Formula	Symmetry	Theory	Remark	Formation energy referenced to the Cmcm phases of TiSi₂ and TiGe₂ [meV per atom]
TiSiGe	Pm	LDA	doubtful: it includes the strain energy of another functional's geometry	23.86